We ran HSE06 + spin-orbit coupling on Cu2SnSeS2 (Cmc2_1) and found that its intrinsic electron or hole concentration at 600 K is 4.9e+16 cm^-3 and its intrinsic electron or hole concentration at 900 K is 8e+17 cm^-3.
When Tl3VSe4 (I-43m) is calculated with r2SCAN + spin-orbit coupling, the intrinsic electron or hole concentration at 900 K is 2.8e+16 cm^-3.
When half-Heusler MgCuBi (F-43m) is calculated with r2SCAN + spin-orbit coupling (remark: The undoped crystal's own electrons and holes change the coefficient by 10 μV/K or more up to 10²¹ per cm³ at 300 K, up to 10²¹ at 600 K and up to 10²¹ at 900 K, and the second set's often at heavier doping and lower temperature too. Those values, of which some even have their sign reversed, hang on the overlap, and on giving electrons and holes the same relaxation time. r2SCAN can close a real gap. HSE06 gives these bands no gap), the intrinsic electron or hole concentration at 300 K is 1.1e+21 cm^-3, the intrinsic electron or hole concentration at 600 K is 1.2e+21 cm^-3 and the intrinsic electron or hole concentration at 900 K is 1.2e+21 cm^-3.
When PtGeSeS2 (C2/m) is calculated with r2SCAN + spin-orbit coupling (remark: The undoped crystal's own electrons and holes change the coefficient by 10 μV/K or more up to 10¹⁸ per cm³ at 900 K, and the second set's often at heavier doping and lower temperature too. Those values hang on the gap, and on giving electrons and holes the same relaxation time. r2SCAN usually makes a gap too narrow. HSE06 gives these bands a gap of 1.72 eV), the intrinsic electron or hole concentration at 600 K is 9.5e+14 cm^-3 and the intrinsic electron or hole concentration at 900 K is 7.4e+16 cm^-3.
When CaPb2UO6 (P2_1/c) is calculated with r2SCAN + spin-orbit coupling, the intrinsic electron or hole concentration at 900 K is 3.4e+16 cm^-3.
When BaZnBi2 (I4/mmm) is calculated with r2SCAN + spin-orbit coupling (remark: The undoped crystal's own electrons and holes change the coefficient by 10 μV/K or more up to 10²⁰ per cm³ at 300 K, up to 10²¹ at 600 K and up to 10²¹ at 900 K, and the second set's often at heavier doping and lower temperature too. Those values, of which some even have their sign reversed, hang on the overlap, and on giving electrons and holes the same relaxation time. r2SCAN can close a real gap. HSE06 gives these bands no gap), the intrinsic electron or hole concentration at 300 K is 1.8e+20 cm^-3, the intrinsic electron or hole concentration at 600 K is 2.8e+20 cm^-3 and the intrinsic electron or hole concentration at 900 K is 4.1e+20 cm^-3.
We ran HSE06 + spin-orbit coupling on tetragonal CsAuI3 perovskite and found that its intrinsic electron or hole concentration at 600 K is 7.3e+16 cm^-3 and its intrinsic electron or hole concentration at 900 K is 1.5e+18 cm^-3.
We ran HSE06 + spin-orbit coupling on CaSn2S3 (I4/mmm) and found that its intrinsic electron or hole concentration at 300 K is 1.5e+15 cm^-3, its intrinsic electron or hole concentration at 600 K is 4e+17 cm^-3 and its intrinsic electron or hole concentration at 900 K is 3.3e+18 cm^-3.
When Hf2ZrN4 (Cmcm) is calculated with r2SCAN + spin-orbit coupling (remark: The undoped crystal's own electrons and holes change the coefficient by 10 μV/K or more up to 10¹⁸ per cm³ at 300 K, up to 10¹⁹ at 600 K and up to 10²⁰ at 900 K, and the second set's often at heavier doping and lower temperature too. Those values, of which some even have their sign reversed, hang on the gap, and on giving electrons and holes the same relaxation time. r2SCAN usually makes a gap too narrow. HSE06 gives these bands a gap of 0.72 eV), the intrinsic electron or hole concentration at 300 K is 1.9e+17 cm^-3, the intrinsic electron or hole concentration at 600 K is 6.4e+18 cm^-3 and the intrinsic electron or hole concentration at 900 K is 2.7e+19 cm^-3.
We ran r2SCAN + spin-orbit coupling on ordered ZnGeAs1.5P0.5 (C2) (remark: The undoped crystal's own electrons and holes change the coefficient by 10 μV/K or more up to 10¹⁸ per cm³ at 900 K, and the second set's often at heavier doping and lower temperature too. Those values hang on the gap, and on giving electrons and holes the same relaxation time. r2SCAN usually makes a gap too narrow. HSE06 gives these bands a gap of 1.30 eV) and found that its intrinsic electron or hole concentration at 600 K is 3.2e+15 cm^-3 and its intrinsic electron or hole concentration at 900 K is 1.6e+17 cm^-3.
We ran HSE06 + spin-orbit coupling on Ag2CdSiTe3Se (Cm) and found that its intrinsic electron or hole concentration at 600 K is 6.7e+14 cm^-3 and its intrinsic electron or hole concentration at 900 K is 4.4e+16 cm^-3.
When BaCa2Ti2H14 (I4/mmm) is calculated with r2SCAN + spin-orbit coupling, the intrinsic electron or hole concentration at 900 K is 4.2e+15 cm^-3.
When MgHfPt2Sb2 (I-42d) is calculated with HSE06 + spin-orbit coupling, the intrinsic electron or hole concentration at 300 K is 2e+17 cm^-3, the intrinsic electron or hole concentration at 600 K is 2e+18 cm^-3 and the intrinsic electron or hole concentration at 900 K is 7.2e+18 cm^-3.
When half-Heusler TbNiSb is calculated with r2SCAN + spin-orbit coupling (remark: The undoped crystal's own electrons and holes change the coefficient by 10 μV/K or more up to 10¹⁹ per cm³ at 600 K and up to 10²⁰ at 900 K, and the second set's often at heavier doping and lower temperature too. Those values hang on the gap, and on giving electrons and holes the same relaxation time. In the DFT code and without spin-orbit coupling, HSE06 gives these bands a gap of 0.47 eV), the intrinsic electron or hole concentration at 300 K is 1.3e+16 cm^-3, the intrinsic electron or hole concentration at 600 K is 2.2e+18 cm^-3 and the intrinsic electron or hole concentration at 900 K is 1.6e+19 cm^-3.
When PbSb2Te4 (R-3m) is calculated with r2SCAN + spin-orbit coupling (remark: The undoped crystal's own electrons and holes change the coefficient by 10 μV/K or more up to 10¹⁸ per cm³ at 300 K, up to 10¹⁹ at 600 K and up to 10²⁰ at 900 K, and the second set's often at heavier doping and lower temperature too. Those values hang on the gap, and on giving electrons and holes the same relaxation time. r2SCAN usually makes a gap too narrow. HSE06 gives these bands a gap of 0.12 eV), the intrinsic electron or hole concentration at 300 K is 3.6e+17 cm^-3, the intrinsic electron or hole concentration at 600 K is 4e+18 cm^-3 and the intrinsic electron or hole concentration at 900 K is 1.6e+19 cm^-3.
We ran r2SCAN + spin-orbit coupling on In2Sn3S7 (P2_1/m) (remark: The undoped crystal's own electrons and holes change the coefficient by 10 μV/K or more up to 10¹⁸ per cm³ at 600 K and up to 10¹⁹ at 900 K, and the second set's often at heavier doping and lower temperature too. Those values hang on the gap, and on giving electrons and holes the same relaxation time. r2SCAN usually makes a gap too narrow. HSE06 gives these bands a gap of 1.02 eV) and found that its intrinsic electron or hole concentration at 600 K is 1.7e+17 cm^-3 and its intrinsic electron or hole concentration at 900 K is 3.2e+18 cm^-3.
When BaMgSi (P4/nmm) is calculated with r2SCAN + spin-orbit coupling (remark: The undoped crystal's own electrons and holes change the coefficient by 10 μV/K or more up to 10²⁰ per cm³ at 300 K, up to 10²⁰ at 600 K and up to 10²¹ at 900 K, and the second set's often at heavier doping and lower temperature too. Those values hang on the overlap, and on giving electrons and holes the same relaxation time. r2SCAN can close a real gap. HSE06 gives these bands no gap), the intrinsic electron or hole concentration at 300 K is 1.9e+20 cm^-3, the intrinsic electron or hole concentration at 600 K is 2.1e+20 cm^-3 and the intrinsic electron or hole concentration at 900 K is 2.4e+20 cm^-3.
When Bi2Se2S (Immm) is calculated with r2SCAN + spin-orbit coupling (remark: The undoped crystal's own electrons and holes change the coefficient by 10 μV/K or more up to 10¹⁹ per cm³ at 300 K, up to 10²⁰ at 600 K and up to 10²⁰ at 900 K, and the second set's often at heavier doping and lower temperature too. Those values, of which some even have their sign reversed, hang on the gap, and on giving electrons and holes the same relaxation time. r2SCAN usually makes a gap too narrow. HSE06 gives these bands a gap of 0.10 eV), the intrinsic electron or hole concentration at 300 K is 1.1e+18 cm^-3, the intrinsic electron or hole concentration at 600 K is 1e+19 cm^-3 and the intrinsic electron or hole concentration at 900 K is 3.7e+19 cm^-3.
When YWN3 (R3c) is calculated with r2SCAN + spin-orbit coupling, the intrinsic electron or hole concentration at 900 K is 1.3e+16 cm^-3.
When BiScTe3 (R3m) is calculated with HSE06 + spin-orbit coupling, the intrinsic electron or hole concentration at 300 K is 1.5e+18 cm^-3, the intrinsic electron or hole concentration at 600 K is 6.9e+18 cm^-3 and the intrinsic electron or hole concentration at 900 K is 1.8e+19 cm^-3.
When CaCu2P2 (I4/mmm) is calculated with r2SCAN + spin-orbit coupling (remark: The undoped crystal's own electrons and holes change the coefficient by 10 μV/K or more up to 10²¹ per cm³ at 300 K, up to 10²¹ at 600 K and up to 10²¹ at 900 K, and the second set's often at heavier doping and lower temperature too. Those values, of which some even have their sign reversed, hang on the overlap, and on giving electrons and holes the same relaxation time. r2SCAN can close a real gap), the intrinsic electron or hole concentration at 300 K is 1.4e+21 cm^-3, the intrinsic electron or hole concentration at 600 K is 1.4e+21 cm^-3 and the intrinsic electron or hole concentration at 900 K is 1.6e+21 cm^-3.
When PrZn3P3 (P6_3/mmc) is calculated with DFT-HSE06, the intrinsic electron or hole concentration at 300 K is 3e+15 cm^-3, the intrinsic electron or hole concentration at 600 K is 7.6e+17 cm^-3 and the intrinsic electron or hole concentration at 900 K is 6.5e+18 cm^-3.
We ran r2SCAN + spin-orbit coupling on ordered CdTe0.875Se0.125 (F-43m) (remark: The undoped crystal's own electrons and holes change the coefficient by 10 μV/K or more up to 10¹⁸ per cm³ at 900 K, and the second set's often at heavier doping and lower temperature too. Those values hang on the gap, and on giving electrons and holes the same relaxation time. r2SCAN usually makes a gap too narrow. HSE06 gives these bands a gap of 1.12 eV) and found that its intrinsic electron or hole concentration at 600 K is 6.6e+15 cm^-3 and its intrinsic electron or hole concentration at 900 K is 1.6e+17 cm^-3.
We ran HSE06 + spin-orbit coupling on BiSb3Te3S3 (Cm) and found that its intrinsic electron or hole concentration at 300 K is 7.1e+15 cm^-3, its intrinsic electron or hole concentration at 600 K is 3.8e+17 cm^-3 and its intrinsic electron or hole concentration at 900 K is 2.5e+18 cm^-3.
We ran HSE06 + spin-orbit coupling on CuTe2Br (P2_1/c) and found that its intrinsic electron or hole concentration at 600 K is 1e+15 cm^-3 and its intrinsic electron or hole concentration at 900 K is 1.3e+17 cm^-3.
When Zn2P2Se6 (R-3) is calculated with r2SCAN + spin-orbit coupling, the intrinsic electron or hole concentration at 900 K is 2.1e+15 cm^-3.
When YCuSnS3 (P21/m) is calculated with r2SCAN + spin-orbit coupling, the intrinsic electron or hole concentration at 900 K is 1.6e+16 cm^-3.
When InSnSbSe (R3m) is calculated with r2SCAN + spin-orbit coupling (remark: The undoped crystal's own electrons and holes change the coefficient by 10 μV/K or more up to 10²⁰ per cm³ at 300 K, up to 10²⁰ at 600 K and up to 10²¹ at 900 K, and the second set's often at heavier doping and lower temperature too. Those values hang on the overlap, and on giving electrons and holes the same relaxation time. r2SCAN can close a real gap. HSE06 gives these bands no gap), the intrinsic electron or hole concentration at 300 K is 7.5e+19 cm^-3, the intrinsic electron or hole concentration at 600 K is 8.7e+19 cm^-3 and the intrinsic electron or hole concentration at 900 K is 1.1e+20 cm^-3.
When wurtzite CdO is calculated with r2SCAN + spin-orbit coupling (remark: The undoped crystal's own electrons and holes change the coefficient by 10 μV/K or more up to 10¹⁹ per cm³ at 300 K, up to 10²⁰ at 600 K and up to 10²⁰ at 900 K, and the second set's often at heavier doping and lower temperature too. Those values, of which some even have their sign reversed, hang on the gap, and on giving electrons and holes the same relaxation time. r2SCAN usually makes a gap too narrow. HSE06 gives these bands a gap of 1.10 eV), the intrinsic electron or hole concentration at 300 K is 2.2e+17 cm^-3, the intrinsic electron or hole concentration at 600 K is 3.3e+18 cm^-3 and the intrinsic electron or hole concentration at 900 K is 1.2e+19 cm^-3.
We ran r2SCAN + spin-orbit coupling on LiBiPd2O4 (P4/nmm) (remark: The undoped crystal's own electrons and holes change the coefficient by 10 μV/K or more up to 10¹⁸ per cm³ at 600 K and up to 10¹⁹ at 900 K, and the second set's often at heavier doping and lower temperature too. Those values, of which some even have their sign reversed, hang on the gap, and on giving electrons and holes the same relaxation time. r2SCAN usually makes a gap too narrow. HSE06 gives these bands a gap of 1.66 eV) and found that its intrinsic electron or hole concentration at 300 K is 2e+14 cm^-3, its intrinsic electron or hole concentration at 600 K is 1.9e+17 cm^-3 and its intrinsic electron or hole concentration at 900 K is 2.7e+18 cm^-3.
We ran r2SCAN + spin-orbit coupling on C40 CrSi2 (remark: The undoped crystal's own electrons and holes change the coefficient by 10 μV/K or more up to 10¹⁹ per cm³ at 600 K and up to 10²⁰ at 900 K, and the second set's often at heavier doping and lower temperature too. Those values hang on the gap, and on giving electrons and holes the same relaxation time. HSE06 gives these bands a gap of 1.37 eV) and found that its intrinsic electron or hole concentration at 300 K is 1.4e+15 cm^-3, its intrinsic electron or hole concentration at 600 K is 1.3e+18 cm^-3 and its intrinsic electron or hole concentration at 900 K is 2e+19 cm^-3.
We ran HSE06 + spin-orbit coupling on Re2SbO6 (C2/c) and found that its intrinsic electron or hole concentration at 300 K is 2e+21 cm^-3, its intrinsic electron or hole concentration at 600 K is 2.1e+21 cm^-3 and its intrinsic electron or hole concentration at 900 K is 2.1e+21 cm^-3.